{"compound": "amorphous InGaZnO_x (In/Ga/Zn molar ratio 2/3/1)", "system": "O atom (neighbours Ga at 1.95 Å (which has 4 O), In at 2.22 Å (5 O), In at 2.25 Å (6 O), In at 2.47 Å (5 O); 3.87 Å from the defect) at interstitial H (charge -1; as H on metal; nearest metals Ga at 1.5 Å, Ga at 1.9 Å, Ga at 3.1 Å, Ga at 3.6 Å and In at 3.8 Å)", "method": "LAK ΔSCF on r²SCAN geometries", "remark": "not checked against measurements; a learned potential made the glass; usually not the lowest form at this charge; includes a lasting rearrangement of the glass; without the cell's charged background, about 0.2 eV higher per unit of positive charge", "O 1s core-level binding energy shift relative to the O average in the defect-free film [eV]": -0.25}
{"compound": "the gas-phase dissociative ionization e⁻ + SiH(NCO) → SiH⁺ + NCO + 2 e⁻", "method": "ωB97M-V//ωB97X-D3(BJ)", "remark": "not checked against measurements", "0 K thermochemical threshold energy [eV]": 12.48}
{"compound": "Mo(110), with half a layer of O in threefold hollows (2×1)", "method": "r²SCAN+rVV10", "d-band centroid of outermost-layer Mo measured from the Fermi level [eV]": -0.33}
{"compound": "β-Ga2O3", "system": "point defect Ga_{i}, total magnetization (μB): 0 for q = +3, 1 for q = +2", "method": "r2SCAN", "remark": "one charge is never the lowest (negative U); this method missed its lab check", "(3+/2+) triple donor level above the valence band [eV]": 2.67, "(3+/2+) triple donor level below the conduction band [eV]": 0.36}